First-principles data

4H-carborundum (space group P6_3mc, #186), Sc-for-C substitution, 4H phase, 1×10²⁰ cm⁻³ of off-center Sc_C(h) in the +1 charge state, akin to a vacancy-interstitial complex, without electron-phonon scattering | PBEsol (partly with r2SCAN force constants) + T-matrix and Boltzmann transport (remark: the same calculation in r2SCAN missed its lab check on dopants that give free carriers; the defect's scattering is probably a little low; from a small supercell, whose images affect the defect strongly) | average inverse relaxation time for phonon-defect scattering at 2 THz (force-constant change ΔK only) 0.39 ns⁻¹ | average inverse relaxation time for phonon-defect scattering at 3 THz (force-constant change ΔK only) 2.3 ns⁻¹ | average inverse relaxation time for phonon-defect scattering at 4 THz (force-constant change ΔK only) 9.0 ns⁻¹ | average inverse relaxation time for phonon-defect scattering at 6 THz (force-constant change ΔK only) 130 ns⁻¹ | average inverse relaxation time for phonon-defect scattering at 8 THz (force-constant change ΔK only) 210 ns⁻¹ | average inverse relaxation time for phonon-defect scattering at 12 THz (force-constant change ΔK only) 220 ns⁻¹
beta-gallium sesquioxide (space group C2/m, #12), N-for-O substitution, three-coordinate oxygen site (two Ga_tet neighbors), defect charge -1, electron–phonon scattering not included, 1 × 10²⁰ defects per cm³ | PBEsol (partly with r2SCAN force constants) + T-matrix and Boltzmann transport (remark: the same calculation in r2SCAN missed its lab check on dopants that give free carriers; the defect's scattering is probably a little low) | average inverse relaxation time for phonon-defect scattering at 1.5 THz (force-constant change ΔK only) 0.28 ns⁻¹ | average inverse relaxation time for phonon-defect scattering at 2 THz (force-constant change ΔK only) 1.5 ns⁻¹ | average inverse relaxation time for phonon-defect scattering at 3 THz (force-constant change ΔK only) 4.8 ns⁻¹ | average inverse relaxation time for phonon-defect scattering at 4 THz (force-constant change ΔK only) 22 ns⁻¹ | average inverse relaxation time for phonon-defect scattering at 6 THz (force-constant change ΔK only) 28 ns⁻¹
carbon (space group Fd-3m, #227), substitutional O, neutral defect with 2 unpaired electrons, concentration 1 × 10²⁰ cm⁻³ | HSE06 (partly with r2SCAN force constants) + T-matrix and Boltzmann transport (remark: the same calculation in r2SCAN missed its lab check; leaves out scattering by the defect's spin or reorientation; from a small supercell, whose images affect the defect strongly) | average inverse relaxation time for phonon-defect scattering at 4 THz (force-constant change ΔK only) 0.26 ns⁻¹ | average inverse relaxation time for phonon-defect scattering at 6 THz (force-constant change ΔK only) 1.5 ns⁻¹ | average inverse relaxation time for phonon-defect scattering at 8 THz (force-constant change ΔK only) 5.7 ns⁻¹ | average inverse relaxation time for phonon-defect scattering at 12 THz (force-constant change ΔK only) 61 ns⁻¹ | average inverse relaxation time for phonon-defect scattering at 16 THz (force-constant change ΔK only) 160 ns⁻¹ | average inverse relaxation time for phonon-defect scattering at 24 THz (force-constant change ΔK only) 100 ns⁻¹